Task: estimate the r2SCAN+rVV10 result for tetragonal HfO2:Ca,Ta (P42/nmc, 6.25% Ca and 12.5% Ta relative to all cations) (relaxed lattice parameters and positions (zero stress), one Hf26Ta4Ca2O64 SQS, no configurational averaging) (remark: the tetragonal cell is distorted, and is tetragonal only on average).
Answer: effective coordination number of Ta 5.5, mean bond length of Ta 1.976 Å, effective coordination number of Hf 6.3, mean bond length of Hf 2.119 Å, effective coordination number of Ca 7.6 and mean bond length of Ca 2.350 Å